## hydrogenated amorphous silicon carbide (SiC:H) with 42% H (modelled as Si40C44H60), reaction Si-CH3 + H2O → Si-OH + CH4 of one molecule with one Si-CH3 bond, at one 1.89 Å bond picked for a low product, with the attacked Si bonded to 3 C and 1 Si, and the leaving C to 3 H and 1 Si at angles of 107°, 107° and 119° to the bond, with the molecule beside it, before it reacts
r2SCAN+rVV10 results
remark: the glass is a bond-switching model
Bader charge of the attacked Si: 2.10 e
Bader charge of the leaving C: -0.66 e
Bader charge of the molecule's O: -1.27 e
Bader charge of the transferred H: 0.60 e

## SiBCN glass (H atomic fraction 8%, model stoichiometry Si28B24N54C8H10), reaction Si-N + HF → Si-F + H-N of one molecule with one Si-N bond, at one 1.86 Å bond picked for a low transition state, with the attacked Si bonded to 3 N and 1 C, and the leaving N to 3 Si at angles of 107° and 119° to the bond, at the transition state
r2SCAN+rVV10 results
remark: the glass is a bond-switching model; the attacked bond doesn't fully break
Bader charge of the attacked Si: 2.89 e
Bader charge of the leaving N: -2.13 e
Bader charge of the molecule's F: -0.80 e
Bader charge of the transferred H: 0.61 e

## amorphous SiCN:H with a hydrogen content of 39 at.% (simulation cell Si36N22C28H54), reaction Si-N + CH3OH → Si-OCH3 + H-N of one molecule with one Si-N bond, at one 1.75 Å bond picked for a low transition state, with the attacked Si bonded to 1 H and 3 N, and the leaving N to 3 Si at angles of 113° and 122° to the bond, before the molecule comes
r2SCAN+rVV10 results
remark: the glass is a bond-switching model
Bader charge of the attacked Si: 2.98 e
Bader charge of the leaving N: -2.31 e

## non-crystalline Si4O5N2, reaction Si-N + NH3 → Si-NH2 + H-N of one molecule with one Si-N bond, bare site, one typical 1.71 Å bond, target Si with 4 N neighbors, leaving N with 3 Si neighbors, angles to the bond 113° and 129°
r2SCAN+rVV10 results
remark: a learned potential made the glass
Bader charge of the attacked Si: 3.10 e
Bader charge of the leaving N: -2.32 e

## silicon-rich a-SiN:H ([H] = 13 at.%, cell composition Si52N56H16), reaction Si-N + HF → Si-F + H-N of one molecule with one Si-N bond, at one 1.71 Å bond picked as typical, with the attacked Si bonded to 1 H and 3 N, and the leaving N to 3 Si at angles of 115° and 118° to the bond, in the product
r2SCAN+rVV10 results
remark: the glass is a bond-switching model; the attacked bond doesn't fully break
Bader charge of the attacked Si: 3.02 e
Bader charge of the leaving N: -2.04 e
Bader charge of the molecule's F: -0.87 e
Bader charge of the transferred H: 0.46 e

## hydrogenated amorphous silicon nitride (SiN:H) with 20% H (modelled as Si44N62H26), reaction Si-N + H2 → Si-H + H-N of one molecule with one Si-N bond, at one 1.71 Å bond picked as typical, with the attacked Si bonded to 4 N, and the leaving N to 3 Si at angles of 111° and 131° to the bond, in the product
r2SCAN+rVV10 results
remark: the glass is a bond-switching model; the attacked bond doesn't fully break
Bader charge of the attacked Si: 2.98 e
Bader charge of the leaving N: -2.06 e
Bader charge of the molecule's attacking H: -0.68 e
Bader charge of the transferred H: 0.46 e

## SiOCN glass (H atomic fraction 11%, model stoichiometry Si40O40N18C10H14), reaction Si-C + H2 → Si-H + H-C of one molecule with one Si-C bond, at one 1.93 Å bond picked as typical, with the attacked Si bonded to 1 O, 1 N and 2 C, and the leaving C to 4 Si at angles of 102°, 107° and 113° to the bond, in the product
r2SCAN+rVV10 results
remark: the glass is a bond-switching model
Bader charge of the attacked Si: 2.91 e
Bader charge of the leaving C: -2.13 e
Bader charge of the molecule's attacking H: -0.69 e
Bader charge of the transferred H: 0.03 e

## fluorosilicate glass (SiOF) with 7% F (modelled as Si36F8O68), reaction Si-O + H2 → Si-H + H-O of one molecule with one Si-O bond, at one 1.62 Å bond picked for a low transition state, with the attacked Si bonded to 1 F and 3 O, and the leaving O to 2 Si at an angle of 135° to the bond, before the molecule comes
r2SCAN+rVV10 results
remark: the glass is a bond-switching model
Bader charge of the attacked Si: 3.28 e
Bader charge of the leaving O: -1.63 e

## organosilicate glass (SiCOH) with CH3/Si = 1 (Si22C22O33H66 model), reaction Si-O + HCl → Si-Cl + H-O of one molecule with one Si-O bond, at one 1.64 Å bond picked for a low transition state, with the attacked Si bonded to O at 1.61, O at 1.64, O at 1.64 and C at 1.84 Å, and the leaving O to 2 Si at an angle of 127° to the bond, with the molecule beside it, before it reacts
r2SCAN+rVV10 results
remark: the glass is a bond-switching model
Bader charge of the attacked Si: 3.15 e
Bader charge of the leaving O: -1.63 e
Bader charge of the molecule's Cl: -0.41 e
Bader charge of the transferred H: 0.38 e

## organosilicate glass (SiCOH) with one methyl group to three Si (modelled as Si30C10O55H30), reaction Si-CH3 + H2 → Si-H + CH4 of one molecule with one Si-CH3 bond, at one 1.84 Å bond picked for a low transition state, with the attacked Si bonded to 3 O and 1 C, and the leaving C to 3 H and 1 Si at angles of 109°, 110° and 115° to the bond, at the transition state
r2SCAN+rVV10 results
remark: the glass is a bond-switching model; other bonds change too
Bader charge of the attacked Si: 3.19 e
Bader charge of the leaving C: -0.54 e
Bader charge of the molecule's attacking H: -0.51 e
Bader charge of the transferred H: 0.12 e

## porous organosilicate glass (SiCOH) with a CH3:Si ratio of 2:3 (Si27C18O45H54 model), reaction Si-CH3 + HF → Si-F + CH4 of one molecule with one Si-CH3 bond, before the molecule arrives at one representative 1.84 Å Si–C bond, attacked Si coordinated by 3 O and 1 C, leaving C by 3 H and 1 Si at 110°, 111° and 112° to that bond
r2SCAN+rVV10 results
remark: the glass is a bond-switching model
Bader charge of the attacked Si: 3.16 e
Bader charge of the leaving C: -0.76 e

## H-free amorphous silicon oxycarbide with 9 at.% C (Si42C10O64 model), reaction Si-C + HF → Si-F + H-C of one molecule with one Si-C bond, at one 1.89 Å bond picked as typical, with the attacked Si bonded to 2 O and 2 C, and the leaving C to 4 Si at angles of 84°, 103° and 112° to the bond, before the molecule comes
r2SCAN+rVV10 results
remark: the glass is a bond-switching model
Bader charge of the attacked Si: 3.01 e
Bader charge of the leaving C: -2.68 e

## amorphous SiO2 with one OH group per six Si atoms (Si36O75H6 model), reaction Si-O + HCl → Si-Cl + H-O of one molecule with one Si-O bond, in the final state, for one site chosen for a low-lying TS (bond length 1.61 Å, attacked Si neighbors: 4 O, leaving O neighbors: 2 Si, Si–O–Si angle: 140°)
r2SCAN+rVV10 results
remark: the glass is a bond-switching model
Bader charge of the attacked Si: 3.20 e
Bader charge of the leaving O: -1.46 e
Bader charge of the molecule's Cl: -0.74 e
Bader charge of the transferred H: 0.65 e

## hydrogenated amorphous silicon carbonitride (SiCN:H) with 21% H (modelled as Si46N32C26H28), reaction Si-N + NH3 → Si-NH2 + H-N of one molecule with one Si-N bond, at one 1.73 Å bond picked as typical, with the attacked Si bonded to 1 H, 2 N and 1 C, and the leaving N to 3 Si at angles of 123° and 126° to the bond, before the molecule comes
r2SCAN+rVV10 results
remark: the glass is a bond-switching model
Bader charge of the attacked Si: 2.92 e
Bader charge of the leaving N: -2.35 e

## amorphous SiO2, reaction Si-O + HCl → Si-Cl + H-O of one molecule with one Si-O bond, at one 1.61 Å bond picked as typical, with the attacked Si bonded to 4 O, and the leaving O to 2 Si at an angle of 158° to the bond, before the molecule comes
r2SCAN+rVV10 results
remark: a learned potential made the glass
Bader charge of the attacked Si: 3.27 e
Bader charge of the leaving O: -1.64 e

## non-crystalline Zn2SiO4, reaction Si-O + HF → Si-F + H-O of one molecule with one Si-O bond, at one 1.61 Å bond picked as typical, with the attacked Si bonded to 4 O, and the leaving O to 1 Si and 2 Zn at angles of 130° and 139° to the bond, in the product
r2SCAN+rVV10 results
remark: a learned potential made the glass; other bonds change too; the molecule splits at another bond first; the attacked bond doesn't fully break
Bader charge of the attacked Si: 3.24 e
Bader charge of the leaving O: -1.45 e
Bader charge of the molecule's F: -0.85 e
Bader charge of the transferred H: 0.65 e

## non-crystalline HfSiO4, reaction Si-O + H2 → Si-H + H-O of one molecule with one Si-O bond, at one 1.65 Å bond picked as typical, with the attacked Si bonded to 4 O, and the leaving O to 1 Si and 2 Hf at angles of 95° and 127° to the bond, in the product
r2SCAN+rVV10 results
remark: a learned potential made the glass; other bonds change too
Bader charge of the attacked Si: 3.13 e
Bader charge of the leaving O: -1.33 e
Bader charge of the molecule's attacking H: -0.69 e
Bader charge of the transferred H: 0.63 e

## non-crystalline Si2N2O, reaction Si-N + HBr → Si-Br + H-N of one molecule with one Si-N bond, at one 1.78 Å bond picked as typical, with the attacked Si bonded to 1 O and 3 N, and the leaving N to 3 Si at angles of 123° and 123° to the bond, in the product
r2SCAN+rVV10 results
remark: a learned potential made the glass; the molecule splits at another bond first; the attacked bond doesn't fully break
Bader charge of the attacked Si: 3.01 e
Bader charge of the leaving N: -1.94 e
Bader charge of the molecule's Br: -0.68 e
Bader charge of the transferred H: 0.42 e

## SiOₓ (amorphous, x = 1.5, cell formula Si44O66), reaction Si-Si + HF → Si-F + H-Si of one molecule with one Si-Si bond, at one 2.33 Å bond picked as typical, with the attacked Si bonded to 1 O and 3 Si, and the leaving Si to 3 O and 1 Si at angles of 105°, 110° and 115° to the bond, with the molecule beside it, before it reacts
r2SCAN+rVV10 results
remark: the glass is a bond-switching model
Bader charge of the attacked Si: 1.19 e
Bader charge of the leaving Si: 2.09 e
Bader charge of the molecule's F: -0.81 e
Bader charge of the transferred H: 0.74 e

## CH2-bridged OSG (SiCOH) with CH2 at 25% of the bridging sites (modeled as Si32C16O48H32), reaction Si-O + HCl → Si-Cl + H-O of one molecule with one Si-O bond, at the product geometry following scission of a representative 1.62 Å bond in a 142° Si–O–Si linkage, attacked Si originally attached to 3 O and 1 C, leaving-group O to 2 Si
r2SCAN+rVV10 results
remark: the glass is a bond-switching model; the attacked bond doesn't fully break
Bader charge of the attacked Si: 3.10 e
Bader charge of the leaving O: -1.56 e
Bader charge of the molecule's Cl: -0.76 e
Bader charge of the transferred H: 0.69 e